Calculated properties

We ran SevenNet-l3i5 (machine-learned potential) on ordered Sn<sub>0.75</sub>Si<sub>0.25</sub> (#156) and found that its volume is 32 Å³ per atom.

When Ge<sub>2</sub>BiSbS<sub>5</sub> (#8) is calculated with PET-OMat-S (machine-learned potential), the formation energy is -0.2 eV per atom.

We ran PBE+D3 on MgZnPI (P3m1) (at 8 GPa) and found that its volume is 23 Å³ per atom.

When PbZnSSe (P4/mmm) (at 4 GPa) is calculated with DFT (PBE), the density of states within about 0.2 eV of the Fermi level is 0.212 states/eV per atom and the mean Fermi velocity is 7.403 10⁵ m/s.

When TlCuC<sub>2</sub>O<sub>6</sub> (#148) is calculated with MACE-MPA-0 (machine-learned potential), the volume is 12 Å³ per atom.

We ran DFT (LDA) on ordered Cd<sub>0.5</sub>Hg<sub>0.5</sub>Te (#156) (-3% [11-20] uniaxial strain) and found that its volume is 33 Å³ per atom.

We ran DFT (PBEsol) on NiFe<sub>4</sub> (#166) and found that its density of states within about 0.2 eV of the Fermi level is 1.073 states/eV per atom, its spin polarisation near the Fermi level is -59.61 % and its largest spin moment on one atom is 2.543 μB.

When ZnPbCs<sub>2</sub>Br<sub>6</sub> (#87) is calculated with PBE+D3 (remark: doubtful: it includes the strain energy of another functional's geometry), the formation energy is -1.5 eV per atom.